{"compound": "dissociation of adsorbed O₂ into 2 adsorbed O atoms on Rh(211) at an EtCp coverage of 1.7 nm⁻²", "system": "supercell area of 1.78 nm²", "method": "harmonic transition-state theory on r²SCAN+rVV10//rev-vdW-DF2", "remark": "the same calculation in rev-vdW-DF2 missed its lab check on clean surfaces' barriers; the slab's lower magnetic state isn't used", "log10 of the reverse rate coefficient in s⁻¹ per surface site at 300 °C, for unit coverages of the reacting species": -13.2}